Simulation summary

DFT-r2SCAN predicts that orthorhombic Ti3MoCN (space group No. 44) (+3% uniaxial strain along [010], other dimensions held) has an average nearest-neighbor distance ⟨d_NN⟩ of 2.038 Å, a minimum first-shell coordination distance d_min of N of 2.044 Å and a maximum first-shell N–neighbour separation r_max of 2.193 Å.
DFT-PBE predicts that monoclinic BaSrTi2O6 (space group No. 8) (+3% biaxial strain in the (001) plane, other dimensions held) has an average nearest-neighbor distance ⟨d_NN⟩ of 2.037 Å, a minimum first-shell coordination distance d_min of Sr of 2.639 Å and a maximum first-shell Sr–neighbour separation r_max of 3.213 Å.
DFT-PBEsol predicts that orthorhombic Rb2CuCl4 (space group No. 64) (+2% biaxial strain in the (001) plane, other dimensions held) has an average nearest-neighbor distance ⟨d_NN⟩ of 2.593 Å, a minimum first-shell coordination distance d_min of Rb of 3.315 Å and a maximum first-shell Rb–neighbour separation r_max of 3.572 Å.
DFT-PBE predicts that Ru5Pt3 (space group Pmm2) (+2% uniaxial strain along [100], other dimensions held) has an average nearest-neighbor distance ⟨d_NN⟩ of 2.697 Å, a minimum first-shell coordination distance d_min of Pt of 2.692 Å and a maximum first-shell Pt–neighbour separation r_max of 2.893 Å.
DFT-PBEsol gives a two-dimensional crystal of CrAlBr6 an average nearest-neighbor distance ⟨d_NN⟩ of 2.486 Å, a separation of the outermost nuclei along the surface normal of 2.862 Å, an a-axis length of 6.321 Å and a mean distance between the aluminum site and the 6 closest atoms of 2.495 Å.
DFT (LDA) predicts that monoclinic Hf6C5 (space group No. 12) (on the lattice of Nb6C5) has an average nearest-neighbor distance ⟨d_NN⟩ of 2.167 Å and a mean distance between the hafnium site and the 5 closest atoms of 2.203 Å.
DFT-PBE gives triclinic ZrTi2GeO8 (space group No. 2) (on the lattice of ZrHfTi2O8) an average nearest-neighbor distance ⟨d_NN⟩ of 1.989 Å and a mean distance between the germanium site and the 6 closest atoms of 1.985 Å.
DFT-PBEsol predicts that HgCd2S2Se (space group P3m1) (+3% shear strain between [0001] and [11-20]) has an average nearest-neighbor distance ⟨d_NN⟩ of 2.552 Å, a minimum first-shell coordination distance d_min of S of 2.535 Å and a maximum first-shell S–neighbour separation r_max of 2.548 Å.
DFT-PBEsol predicts that rhombohedral Li4Ag2ZnGe (space group No. 160) (+1.5% uniaxial strain along [0001], other dimensions held) has an average nearest-neighbor distance ⟨d_NN⟩ of 2.667 Å, a minimum first-shell coordination distance d_min of Ge of 2.672 Å and a maximum first-shell Ge–neighbour separation r_max of 2.716 Å.
DFT-PBEsol predicts that monoclinic PbSi5C2Ge4 (space group No. 6) (on the lattice of SnSi5C2Ge4) has an average nearest-neighbor distance ⟨d_NN⟩ of 2.155 Å and a mean distance between the lead site and the 6 closest atoms of 2.913 Å.
DFT-PBEsol predicts that Hf2NbVO8 (space group Cmm2) (-3% uniaxial strain along [100], other dimensions held) has an average nearest-neighbor distance ⟨d_NN⟩ of 1.974 Å, a minimum first-shell coordination distance d_min of O of 1.933 Å and a maximum first-shell O–neighbour separation r_max of 2.117 Å.
DFT-PBEsol predicts that Ta3Cr3N4 (space group P4mm) (on the lattice of Ta3W3N4) (remark: doubtful) has an average nearest-neighbor distance ⟨d_NN⟩ of 2.112 Å and a Cr-site bond distance averaged over the first neighbor shell of 2.141 Å.